Computed values

According to hybrid DFT (HSE06), PbTaNbV$_2$O$_{11}$ (R3m) ((0001) biaxial strain, ε = -1%) has a calculated E$_g$^dir of 3.851 eV. According to DD-r2SCANH, Cu$_2$BiSbS$_2$Cl$_4$ (Amm2) has a calculated E$_g$^dir of 1.352 eV and a median ħω of optical transitions of 5.707 eV. At the DFT (PBEsol) level, YAlTa$_2$O$_8$ (I$\bar{4}$) shows a calculated E$_g$^dir of 3.428 eV. According to DFT (r2SCAN), ScNiSb (F-43m) (on the lattice of LuNiSb) has a calculated E$_g$^dir of 1.203 eV. According to DFT (PBEsol), Al$_8$As$_3$Sb$_5$ (R3m) (R3m ordering, 12% unlike pairs) has a calculated E$_g$^dir of 0.382 eV. According to evGW@r2SCAN, InGa$_2$Al$_4$P$_7$ (Imm2) has a calculated E$_g$^dir of 2.184 eV. At the hybrid DFT (HSE06) level, K$_2$PdS$_2$ (Pbam) shows a calculated E$_g$^dir of 2.727 eV. Measurements on unstrained BaTiO3 (P4mm) find a smallest direct gap of 3.05 eV (298 K, optical absorption). At the DFT (r2SCAN) level, orthorhombic BaTiO$_3$ (+1.5% shear, axes [010] and [100]) shows a calculated E$_g$^dir of 3.080 eV. At the hybrid DFT (HSE06) level, Lu$_2$SSe$_2$ (Immm) (under uniaxial strain of -1% in the [001] direction) shows a calculated E$_g$^dir of 2.316 eV. According to optB88-vdW, Rb2K2ZnBi2 (R-3m) (on the lattice of Cs2K2ZnBi2) has a calculated E$_g$^dir of 0.491 eV. According to HSE12s+SOC, C$_6$H$_8$Cl$_2$N$_2$Ni (P2/c) has a calculated E$_g$^dir of 4.317 eV. At the hybrid DFT (HSE06) level, MgCd2Zn3Te6 (Cm) (-1.5% biaxial strain in the (010) plane) shows a calculated E$_g$^dir of 1.865 eV. According to AM05, ScB$_2$N$_3$ (Amm2) (remark: doubtful: the gap is so narrow that the bands may be crossed or inverted) has a calculated E$_g$^dir of 0.724 eV. According to HSE06+D3(BJ), CH$_3$N$_3$O$_2$Se (P$\bar{1}$) (at 6 GPa) has a calculated E$_g$^dir of 4.987 eV. At the evGW@r2SCAN level, CsRbLa$_2$O$_4$ (P$\bar{6}$m2) shows a calculated E$_g$^dir of 5.293 eV. At the MS2 level, SbGaO$_2$Se (P4mm) shows a calculated E$_g$^dir of 1.838 eV. According to B1WC, K$_2$Se$_5$ (C2/m) has a calculated E$_g$^dir of 1.937 eV. At the r2SCAN0 level, C$_5$H$_{13}$N$_3$O$_3$ (P$\bar{1}$) ((001) biaxial strain, ε = -1%) shows a calculated E$_g$^dir of 6.835 eV. According to hybrid DFT (HSE06), CsRb$_2$ReO$_4$ (I$\bar{4}$) has a calculated E$_g$^dir of 3.327 eV. At the hybrid DFT (HSE06) level, CsAlS2 (Immm) (at 8 GPa) shows a calculated E$_g$^dir of 4.508 eV. According to hybrid DFT (HSE06), Rb2CaMgSb2 (P-4m2) (+1% uniaxial strain along [001]) has a calculated E$_g$^dir of 1.789 eV, a ΔE vs. the undeformed cell of 0.264 meV atom⁻¹ and a tension-positive uniaxial stress of 0.231 GPa. At the hybrid DFT (HSE06) level, AuGaSe$_2$ (P4$_2$/m) shows a calculated E$_g$^dir of 3.799 eV and a median ħω of optical transitions of 6.741 eV. According to hybrid DFT (HSE06), Sn$_3$AsO$_4$F$_3$ (R3) has a calculated E$_g$^dir of 4.355 eV. According to DD-r2SCANH, CdAl2O4 (P-42m) has a calculated E$_g$^dir of 5.696 eV.